Compound, System, Theory, Remark, Mean internuclear distance r of the bonds taking part in the stretch [Å], "Interatomic force constant along the bond axis, from the Cartesian Hessian [eV/Å²]"
α-cristobalite SiO2(101) with 4.9 single silanols per nm², "band of the Si-O stretch of OH bonded to Hf and Si (one mode per cell) at the reacting site after the step Hf-O-H* + Ti(OMe)4 → Hf-O-Ti(OMe)3* + MeOH (earlier: HfCl4 binds at O-H and loses Cl as HCl, then H2O replaces the grafted group's Cl with OH, releasing HCl (three times)), 1.6 nm² cell", r2SCAN+rVV10, the product may have lower forms, 1.666, 20.4